Computed values

Q: What does HSE give for Hf substituting for Nb (14-fold site) in Nb4W2Mo3 (P-3m1) (1 in 16) (remark: doubtful: the average over energy may be far from the value at the Fermi level itself, and can even change the other way)?
A: The density of electronic states g(E) within roughly 0.4 eV on either side of the Fermi level is 0.523 states/eV per atom.

Q: What does rev-vdW-DF2 give for tetragonal Rh₂WO₆ (P4₂/mnm)?
A: The density of electronic states g(E) within roughly 0.4 eV on either side of the Fermi level is 0.322 states/eV per atom.

Task: estimate the r2SCAN+rVV10 result for Co_P⁰ in hexagonal CoMoP₂ (P6₃/mmc) (32-atom cell).
Answer: density of electronic states g(E) within roughly 0.4 eV on either side of the Fermi level 0.406 states/eV per atom, degree of spin polarisation around EF -4.70 %, total spin magnetic moment of the cell 3.477 Bohr magnetons and largest atomic spin magnetic moment 2.147 Bohr magnetons

Task: estimate the GGA-PBEsol result for Ti9Al3CN2 (P-3m1).
Answer: density of electronic states g(E) within roughly 0.4 eV on either side of the Fermi level 0.881 states/eV per atom and enthalpy of mixing ΔH_mix from the Pm-3m end members Ti₃AlN and Ti₃AlC -0.629 meV per atom

Task: estimate the HSE result for W_In in rock-salt InP (Fm-3m) (1 in 16).
Answer: density of electronic states g(E) within roughly 0.4 eV on either side of the Fermi level 0.264 states/eV per atom

Q: What does optPBE-vdW give for V_In⁰ in cubic CaAuAgIn (F-43m) (32-atom cell)?
A: The density of electronic states g(E) within roughly 0.4 eV on either side of the Fermi level is 0.374 states/eV per atom.

Q: What does vdW-DF3-opt1 give for Cd_Ga (site 2 of 5) in tetragonal Y₂PdGa₇ (P-4m2) (1 in 28)?
A: The density of electronic states g(E) within roughly 0.4 eV on either side of the Fermi level is 0.314 states/eV per atom.

Task: estimate the optB88-vdW result for V_Ca⁰ in tetragonal SrCaRu₂Ge₂ (P4mm) (24-atom cell).
Answer: density of electronic states g(E) within roughly 0.4 eV on either side of the Fermi level 0.537 states/eV per atom